Simulation summary

We ran DFT (r2SCAN) on L10 FePt (P4/mmm) and found that its width of the hyperbolic range of photon energy is 0.00 eV, its chroma C* is 3, its lightness L* is 82, its redness a* is -3, its yellowness b* is 1 and its least plasma energy over polarisations is 6.75 eV.
When Zr8C3N2 (#166) is calculated with DFT (r2SCAN), the width of the hyperbolic range of photon energy is 0.00 eV, the chroma C* is 8, the lightness L* is 75, the redness a* is 3, the yellowness b* is 7 and the least plasma energy over polarisations is 2.47 eV.
When InCd3Ba2 (#8) is calculated with r2SCAN+rVV10, the width of the hyperbolic range of photon energy is 0.00 eV, the chroma C* is 7, the lightness L* is 78.7, the redness a* is 3, the yellowness b* is 7 and the least plasma energy over polarisations is 2.37 eV.
We ran DFT (r2SCAN) on Sc3GeTe2 (#166) and found that its width of the hyperbolic range of photon energy is 0.06 eV, its chroma C* is 4, its lightness L* is 68, its redness a* is 1, its yellowness b* is 4 and its least plasma energy over polarisations is 1.89 eV.